Compound; Symmetry; Case; Theory; Remark; Result
MoV2B6; P6/mmm; neutral vanadium vacancy (Vac_V), 54-atom cell, from the pure elements; PBEsol; -; formation energy E_f 1.97 eV
ReMoSe4; Pmmn; atomically thin sheet, 2 layers; HISS; -; density of electronic states g(E) within roughly 0.2 eV on either side of the Fermi level 0.341 states/eV per atom
ordered Cd0.8Zn0.2S0.2Se0.8; R3m; -; Stillinger-Weber (force field); -; "C44 27.95 GPa; Hill-averaged Poisson ratio 0.265; longitudinal acoustic velocity (polycrystalline average) 4.274 km/s; transverse sound velocity v_t of the polycrystalline aggregate 2.417 km/s; θ_D from elastic constants 270.1 K"
Sc4AgZnGa2; R-3m; neutral Sc-on-Ga antisite, 32-atom cell; HSE06; -; density of electronic states g(E) within roughly 0.4 eV on either side of the Fermi level 0.577 states/eV per atom
Ni2Zr2GeSb (110) surface; I-42d; 8.4 Å film; HSE06; -; work function φ 4.15 eV
Zn10AuPt4; C2/m; neutral interstitial Zn (Zn_i), 45-atom cell, from the pure elements; vdW-DF-cx; doubtful: it includes the strain energy of another functional's geometry; formation energy E_f -1.43 eV
Lu2CAt2; P-3m1; atomically thin sheet, 1 layer; rev-vdW-DF2; doubtful: it includes the strain energy of another functional's geometry; formation energy from the elements -0.91 eV/atom
Pb3Ca; Pm-3m; neutral Ca-on-Pb antisite defect (CaPb), 32-atom cell; PBEsol; doubtful; density of electronic states g(E) within roughly 0.4 eV on either side of the Fermi level 0.513 states/eV per atom